Computed values

formula	symmetry	theory	DOS near EF (about ±0.4 eV) [states/eV per atom]	ΔE_mix vs. Pm-3m TaCo3 and Pm-3m TaRu3 [meV/atom]
TaCo2Ru	P4/mmm	DFT (LDA)	1.040	15.12